Computed values

Os [P63/mmc], dissolved Li
functional: DFT-r2SCAN
remark: this method missed its lab check on differences between solutes
equilibrium vacancy-mechanism diffusion activation energy Q, measured from its lowest-energy site: 5.84 eV